DFT results

At the HSE06 hybrid DFT level, Bi5InLa2 (Cmmm, no. 65) shows a density of states within about 0.4 eV of the Fermi energy of 0.494 states/eV per atom.

According to GGA-PBEsol, the point defect Mg_Zn in ZnIrNb (P-62m, no. 189) (1 in 9) has a density of states within about 0.4 eV of the Fermi energy of 0.724 states/eV per atom.

According to r2SCAN meta-GGA, the point defect Cr_Pt (site 1 of 3) in tetragonal AlPt3 (P4/mbm, no. 127) (1 in 24) has a density of states within about 0.4 eV of the Fermi energy of 0.501 states/eV per atom, a spin polarization P close to the Fermi level of 8.78 %, a total spin magnetic moment of the cell of 3.224 μB and a maximum local spin moment of 3.352 μB.

According to r2SCAN meta-GGA, the (110) surface of IrCo2Ni2Al5 (P4mm) (6.1 Å film) has a density of states within about 0.2 eV of the Fermi energy of 0.438 states/eV per atom, a spin polarization P close to the Fermi level of -1.72 % and a maximum local spin moment of 1.044 μB.

According to HSE06 hybrid DFT, C substituting for N (site 3 of 4) in Sc6InN7 (I4/mmm) (14.3% C) (remark: doubtful: the moment doesn't fit the electron count, so bands are partly filled on this k-mesh) has a calculated occupied-unoccupied gap of 0.000 eV, a total spin magnetic moment of the cell of 0.750 μB and a maximum local spin moment of 0.394 μB.

According to PBEsol+DMFT, the Sn4Au2Ni (001) surface (C2/m, no. 12) (5.8 Å film) has a calculated band gap Eg of 0.0 eV.

According to GGA-PBEsol, the point defect O_C in Zr2HfCN2 (I4/mmm, no. 139) (1 in 5) has a substitutional energy of -3.1 eV.

According to GGA-PBEsol, the CoIr (001) surface (Pnma, no. 62) (10.3 Å film) has a density of states within about 0.2 eV of the Fermi energy of 1.572 states/eV per atom, a spin polarization P close to the Fermi level of -18.74 % and a maximum local spin moment of 1.733 μB.

At the PET-OMAD-S (machine-learned potential) level, the (001) surface of HgSe (Pmmn) (19.2 Å film) shows a surface energy σ of 0.3 J m⁻².

At the GGA-PBEsol level, the point defect V_Hf^{0} in MnCr3Hf2 (R-3m, no. 166) (24-atom cell) shows a density of states within about 0.4 eV of the Fermi energy of 0.981 states/eV per atom.

At the r2SCAN meta-GGA level, the point defect P_As (next to 6 Os and 3 Zr) in OsZrAs (P31m, no. 157) (1 in 9) shows a unit cell dimension a of 6.579 Å, a unit cell dimension c of 3.936 Å, a mean distance between the dopant and its 9 nearest neighbours of 2.556 Å and a relative variation of the volume per atom of -0.881 %.

At the MACE-MPA-0 (machine-learned potential) level, the Pd2TiHf3 (110) surface (P4mm, no. 99) (6.8 Å film) shows a surface energy σ of 1.7 J m⁻².

At the EV93 level, the point defect N_O (next to 1 Ir and 1 W) in WIrO5 (Pm, no. 6) (1 in 20) shows a density of states within about 0.4 eV of the Fermi energy of 0.260 states/eV per atom.

According to GGA-PBEsol, AgInSeSO8 (Cm) (remark: doubtful) has a directional harmonic mean hole mass ⟨1/mh*⟩⁻¹ of 3.598 m₀.

At the HSE06 hybrid DFT level, the Al2Ga3NP4 (010) surface (Cm, no. 8) (7.5 Å film) shows a calculated band gap Eg of 2.3 eV.

At the MS-PBEl level, VNbLu2O8 (C2, no. 5) (remark: doubtful: it includes the strain energy of another functional's geometry) shows a ΔEf of -3.0 eV atom⁻¹.

According to DFT-LDA, the YB2C (100) surface (Pbam, no. 55) (10.0 Å film) (remark: doubtful: it includes the strain energy of another functional's geometry) has a surface energy σ of 2.9 J m⁻².

At the GGA-PBEsol level, the point defect Cu_Zn (site 2 of 2) in Zn7MgO8 (I-4m2, no. 119) (1 in 14) shows a total spin magnetic moment of the cell of 0.999 μB and a maximum local spin moment of 0.548 μB.

At the DFT-LDA level, TaNi4Ga (C2/m) (remark: doubtful: it includes the strain energy of another functional's geometry) shows a ΔEf of -0.3 eV atom⁻¹.

According to r²SCAN+D3(BJ)-ATM+SOC, a neutral Sn-on-Pt antisite (next to 3 S and 3 Se) in SnPt3S3Se5 (Pm) (24-atom cell, from the pure elements) (remark: doubtful: it includes the strain energy of another functional's geometry) has a formation energy E_f of 0.0 eV.

According to r²SCAN+D3(BJ)-ATM, the point defect Pd_Ga^{0} in GaCuPd4As (P4/mmm, no. 123) (28-atom cell, from the pure elements) has a formation energy E_f of 1.3 eV.

According to HISS, K substituting for Li in LiSr2CuO4 (P4/mmm) (1 in 4) (remark: doubtful) has a calculated widest DOS gap near the Fermi level EF of 2.401 eV.

According to PBEsol+D3(BJ), a neutral Al vacancy (site 2 of 3) in Al5P2Sb3 (I-4m2) (50-atom cell) (remark: doubtful: the moment doesn't fit the electron count, so bands are partly filled on this k-mesh) has a total spin magnetic moment of the cell of 0.742 μB and a maximum local spin moment of 0.095 μB.

According to r2SCAN meta-GGA, a neutral Se vacancy in NiSe2V2O10 (P-1) (30-atom cell) has a total spin magnetic moment of the cell of 2.001 μB and a maximum local spin moment of 1.205 μB.

According to vdW-DF-C09, the point defect Sc_Mg^{0} in Nb2ScMgN4 (P2/m, no. 10) (32-atom cell, from the pure elements) (remark: doubtful: it includes the strain energy of another functional's geometry) has a formation energy E_f of -2.4 eV.

According to r²SCAN-L, PdIn (Pm-3m) has a calculated band gap Eg of 0.0 eV. When PdIn (Pm-3m) is measured, the band gap is 0 eV (B2, a metal, no gap).

According to r²SCAN+rVV10, the point defect Sc_Zr in RuZrI6 (P31m, no. 157) (1 in 6) (remark: doubtful: it includes the strain energy of another functional's geometry) has a substitutional energy of -0.2 eV.

At the GGA-PBEsol level, LiScPdGe (F-43m) (remark: doubtful) shows a relative permittivity εr (electronic contribution, averaged over directions) of 19.78 and a n_avg (long-wavelength limit, mean over directions) of 4.447.

According to PET-OMat-S (machine-learned potential), the point defect V_P^{0} (site 1 of 3) in Al2PAs (C2, no. 5) (36-atom cell, from the pure elements) has a formation energy E_f of 3.9 eV.

At the r2SCAN meta-GGA level, the point defect F_i^{0} in InZnCsCl6 (P312, no. 149) (27-atom cell) shows a total spin magnetic moment of the cell of 1 μB and a maximum local spin moment of 0.311 μB.

According to HSE06 hybrid DFT, the point defect W_Sc in IrRuZrSc (F-43m, no. 216) (1 in 8) has a density of states within about 0.4 eV of the Fermi energy of 0.292 states/eV per atom.

According to HSE06+D3(BJ), Hf substituting for Zr in ZrI2Cl (Ama2) (1 in 8) has a density of states within about 0.4 eV of the Fermi energy of 0.166 states/eV per atom.